OH-terminated amorphous InGaZnO$_{4}$ (6.9 OH nm⁻²), surface In atom (bonded to 4 O, and to Cl of the adsorbate; 1.3 Å below the adsorbate-free surface's top heavy atom) beside reacted SiMe3Cl (split into C3H9Si (on O) and Cl (on In)), adsorbate coverage of 0.86 per nm² by r²SCAN ΔSCF on r²SCAN+rVV10 geometries (remark: its lab check passed, but had no case like this; one small patch, and a learned potential made the glass; the surface is metastable, as it has a lower form; other products may be lower) -> core-level In 3d5/2 binding-energy shift (relative to the substrate's own line) 0.73 eV, initial-state part of the In 3d5/2 shift (relative to the substrate's own line) 0.53 eV, final-state (screening) part of the In 3d5/2 shift (relative to the substrate's own line) 0.20 eV